{"compound": "Tl4F3Br", "space_group": "Pmmm", "method": "vdW-DF-cx", "E_f [eV per atom]": -1.54}
{"compound": "Ti4CdSiC2", "space_group": "P-6m2, hexagonal", "system": "cell parameters taken from Ti4InSiC2", "method": "PET-OMAD-S (machine-learned potential)", "G_Hill [GPa]": 77.38, "VRH Young's modulus [GPa]": 194.0, "elastic stiffness c11 [GPa]": 247.7, "elastic stiffness c12 [GPa]": 79.07, "elastic stiffness c13 [GPa]": 71.54, "elastic stiffness c33 [GPa]": 241.6}
{"compound": "MgCu2Zn3Si2", "space_group": "P3m1, trigonal", "method": "PET-OMat-S (machine-learned potential)", "remark": "without LO-TO splitting", "maximum zone-center phonon frequency (no LO-TO splitting) [1/cm]": 325}
{"compound": "In2Ga2SbTe3", "space_group": "Imm2, orthorhombic", "method": "MS-PBEl", "remark": "doubtful: it includes the strain energy of another functional's geometry", "E_f [eV per atom]": -0.16}
{"compound": "V2SnO6", "space_group": "P-31m, trigonal", "system": "FM state", "method": "TM", "remark": "doubtful: it includes the strain energy of another functional's geometry", "E_f [eV per atom]": -2.20}
{"compound": "Ge3STe2", "space_group": "Cm, monoclinic", "method": "r2SCAN meta-GGA", "v_t (polycrystal) [km s⁻¹]": 1.783, "θ_D from the mean sound velocity [K]": 199.3}
{"compound": "Cu2UF6", "space_group": "P321, trigonal", "method": "HSE06 hybrid DFT", "E_f [eV per atom]": -2.70}
{"compound": "ScBiS", "space_group": "P4/nmm", "method": "LAK", "V/N [Å³/atom]": 24.7}
{"compound": "NbMoIr2Co4", "space_group": "Amm2, orthorhombic", "method": "DFT (PBEsol)", "lowest Γ-point phonon frequency excluding acoustic modes (imaginary reported as negative) [1/cm]": 110.8}
{"compound": "GeSn6C", "space_group": "R3m", "system": "at 2 GPa", "method": "r2SCAN meta-GGA", "lattice parameter a [Å]": 4.292, "cell length c [Å]": 42.87, "mass per unit volume [g cm⁻³]": 5.805, "mean nearest-neighbour distance [Å]": 2.555, "shortest C nearest-neighbour distance [Å]": 2.159, "maximum distance from C to its first-shell neighbors [Å]": 2.159}
{"compound": "AgAu3Sn", "space_group": "C2/c, monoclinic", "method": "DFT (PBEsol)", "V/N [Å³/atom]": 18.1}
{"compound": "Sc4GeSe3", "space_group": "Cmmm, orthorhombic", "method": "HSE06 hybrid DFT", "compression modulus [GPa]": 85}
{"compound": "Mo2SSe3", "space_group": "Cm, monoclinic", "method": "rev-vdW-DF2", "V/N [Å³/atom]": 19.8}
{"compound": "Sr2HfZrP4", "space_group": "P2/m, monoclinic", "system": "P2/m site ordering, fraction of unlike pairs = 46%", "method": "r2SCAN meta-GGA", "lattice parameter a [Å]": 6.791, "b [Å]": 3.921, "cell length c [Å]": 7.244, "mass per unit volume [g cm⁻³]": 5.156, "mean nearest-neighbour distance [Å]": 2.761}
{"compound": "MoPtGe", "space_group": "Pnma, orthorhombic", "method": "PET-OMat-S (machine-learned potential)", "remark": "without LO-TO splitting", "maximum zone-center phonon frequency (no LO-TO splitting) [1/cm]": 256}
{"compound": "SrPt2Zn3", "space_group": "P6/mmm, hexagonal", "method": "PET-OMat-S (machine-learned potential)", "compression modulus [GPa]": 85}